Computed values

[DFT-PBEsol] ordered Hf₀.₈Zr₀.₂Co (P4/mmm, No. 123), (110) face, 4.4 Å thick (remark: doubtful): density of states within about 0.2 eV of the Fermi level = 0.791 states/eV per atom, largest spin moment on one atom = 0.000 μB
[vdW-DF3-opt1] Sr2MgPt2Sn3 (Cm), (010) surface, 4.4 Å film: density of states within about 0.2 eV of the Fermi level = 0.603 states/eV per atom
[DFT-PBEsol] tetragonal yttrium dicarbide (I4/mmm, No. 139), (001) face, 15.4 Å thick: density of states within about 0.2 eV of the Fermi level = 0.303 states/eV per atom
[r²SCAN+SOC] ScHf₄Zn₅ (P4/mmm, No. 123), (101) face, 9.6 Å thick: density of states within about 0.2 eV of the Fermi level = 0.830 states/eV per atom
[OFR2] TiNi₂Al₅, thin (100)-oriented layer, ~8 Å thick, indexed on the ordered crystal's axes, outermost Al replaced by Pt: density of states within about 0.2 eV of the Fermi level = 0.779 states/eV per atom
[DFT-HSE06] Y₃PBi₂ (P-3m1, No. 164): density of states within about 0.2 eV of the Fermi level = 0.156 states/eV per atom
[DFT-PBEsol] La₄In₂O (I4/mmm, No. 139), (100) face, 12.2 Å thick: density of states within about 0.2 eV of the Fermi level = 1.063 states/eV per atom
[DFT-PBEsol] Pt3Ag5 (P4/mmm), (110) surface, 4.0 Å film (remark: doubtful): density of states within about 0.2 eV of the Fermi level = 0.951 states/eV per atom
[DFT-PBEsol] HfZrAsP (P-3m1, No. 164), (11-20) face, 7.4 Å thick: density of states within about 0.2 eV of the Fermi level = 0.593 states/eV per atom
[WC] MgIn₂Ga₂ (P4/mbm, No. 127): density of states within about 0.2 eV of the Fermi level = 0.497 states/eV per atom
[WC] Ti₅MoCu₂ (I4/mmm, No. 139), (100) face, 11.1 Å thick: density of states within about 0.2 eV of the Fermi level = 1.503 states/eV per atom
[DFT-r2SCAN] YAsO (Imm2, No. 44), (100) face, 7.8 Å thick: density of states within about 0.2 eV of the Fermi level = 0.115 states/eV per atom
[DFT (LDA)] WNi₂ (P6/mmm, No. 191), (10-10) face, 10.5 Å thick: density of states within about 0.2 eV of the Fermi level = 0.944 states/eV per atom
[DFT-HSE06] CaLaInGa (F-43m, No. 216), (110) face, 10.7 Å thick (remark: doubtful): density of states within about 0.2 eV of the Fermi level = 0.418 states/eV per atom
[DFT (LDA)] NiCuTe (F-43m, No. 216), (110) face, 6.1 Å thick: density of states within about 0.2 eV of the Fermi level = 0.826 states/eV per atom
[DFT (LDA)] dicobalt carbide (Pnnm, No. 58), (110) face, 12.2 Å thick: density of states within about 0.2 eV of the Fermi level = 1.140 states/eV per atom, spin polarisation near the Fermi level = -34.40 %, largest spin moment on one atom = 0.999 μB